A neutral O vacancy in Ti3MnO6 [R-3] (O-rich limit) was studied in DFT-r2SCAN, where its E_form equals 5.8 eV. A neutral Cd vacancy in CdPtTi6 [Pm-3] (Cd-rich limit) was studied in DFT-r2SCAN, where its E_form equals 2.8 eV. A neutral N vacancy in TiScN2 [I41/amd] (N-rich limit) was studied in DFT-r2SCAN, where its E_form equals 3.7 eV. A neutral O vacancy in Pb3CdRu4O14 [R-3m] (O-rich) was studied in r2SCAN+U, where its E_form equals 1.1 eV. A neutral Te vacancy in Zn2Mg5As2Te4 [P-3m1] (Te-rich limit) was studied in r2SCAN+rVV10, where its E_form equals 3.6 eV. Within r2SCAN+rVV10, a neutral Cu vacancy in In17Cu5Se28 [P1] (Cu-rich limit) is found to have an E_form of -0.2 eV. Within DFT-r2SCAN, a neutral O vacancy in MgPb2TeO6 [R3] (O-rich limit) is found to have an E_form of 2.7 eV. Within r2SCAN+rVV10, a neutral Te vacancy in Sr2Mg2Sb2Te [R-3m] (Te-rich) is found to have an E_form of 4.7 eV. Within DFT-r2SCAN, a neutral N vacancy in Pa3ZrN4 [Cmmm] (N-rich) is found to have an E_form of 4.5 eV. Within DFT-r2SCAN, a neutral O vacancy in Ru4Tl4O13 [Pmma] (O-rich limit) is found to have an E_form of 1.4 eV. A neutral Ni vacancy in AlPd4Ni [Cmmm] (Ni-rich limit) was studied in DFT-r2SCAN, where its E_form equals 0.6 eV. Within DFT-r2SCAN, a neutral O vacancy in zinc pyroarsenate (Zn2As2O7) [P21/c] (O-rich limit) is found to have an E_form of 2.1 eV.